Task: estimate the r²SCAN+rVV10 result for the removal of one surface atom as AlF3(g) on AlN(10-10) with one OH on each top Al and one H on each top N, after adsorption of 8.6 HF per nm² (0.93 nm² surface cell) (remark: not checked against measurements; a rebuilt layer, which a real surface needn't reach; an upper bound; the starting surface has a lower form).
Answer: removal energy (at the easiest site found, with any ligands taken from the surface) 4.26 eV

Q: What does r²SCAN+rVV10 give for the removal of one surface atom as AsCl3(g) on GaAs(110) + 3.0 Cl/nm² (adsorbed on the bare surface) (1.35 nm² surface cell) (remark: not checked against measurements; a rebuilt layer, which a real surface needn't reach; an upper bound)?
A: The removal energy (at the easiest site found, with any ligands taken from the surface) is 4.91 eV.

Q: What does HSE06//r²SCAN+rVV10 give for the removal of one surface atom as NH3(g) on H-adsorbed β-Si3N4(10-10) (6.0 atoms/nm² added to the pristine surface) (1.32 nm² surface cell) (remark: not checked against measurements; a rebuilt layer, which a real surface needn't reach; an upper bound)?
A: The removal energy (at the easiest site found, with any ligands taken from the surface) is 4.91 eV.

Q: What does r²SCAN+rVV10 give for the removal of one surface atom as In(g) on initially bare InP(110), after adsorbing 1.4 N per nm² (1.47 nm² cell) (remark: not checked against measurements; a rebuilt layer, which a real surface needn't reach; an upper bound; this coverage is unstable against its neighbours, or a lower structure was missed)?
A: The removal energy (at the easiest site found, with any ligands taken from the surface) is 3.04 eV.

Q: What does RPBE//r²SCAN+rVV10 give for the removal of one surface atom as Si(g) on initially adsorbate-free p(2×2) buckled-dimer Si0.5Ge0.5(100), bearing 1.6 adsorbed O atoms per nm² (1.23 nm² surface cell) (remark: not checked against measurements; a rebuilt layer, which a real surface needn't reach; an upper bound; one random arrangement of the alloy)?
A: The removal energy (at the easiest site found, with any ligands taken from the surface) is 5.49 eV.

Q: What does RPBE//r²SCAN+rVV10 give for the removal of one surface atom as WF4(g) on W(100) + 7.5 F/nm² (adsorbed on the bare surface) (0.80 nm² surface cell) (remark: not checked against measurements; an upper bound; r2SCAN+rVV10's magnetism here may be an artefact)?
A: The removal energy (at the easiest site found, with any ligands taken from the surface) is 6.60 eV.

Task: estimate the RPBE//r²SCAN+rVV10 result for the removal of one surface atom as H2O(g) on initially clean SrO-terminated tetragonal SrTiO3(001) slab with 14.9 HCl per square nanometre adsorbed (1.21 nm² surface cell) (remark: not checked against measurements; a lower structure may exist; a rebuilt layer, which a real surface needn't reach; an upper bound).
Answer: removal energy (at the easiest site found, with any ligands taken from the surface) 0.24 eV

Q: What does RPBE//r²SCAN+rVV10 give for the removal of one surface atom as SiCl4(g) on initially clean, siloxane-terminated α-quartz SiO2(0001) with 2.8 O/nm² replaced by Cl (2 Cl per O) (1.44 nm² surface cell) (remark: not checked against measurements; a rebuilt layer, which a real surface needn't reach; an upper bound)?
A: The removal energy (at the easiest site found, with any ligands taken from the surface) is 7.08 eV.